Computed values

EuSb2Zn (P4/nmm, #129); r2SCAN+rVV10; DOS at EF: 0.34 per eV per atom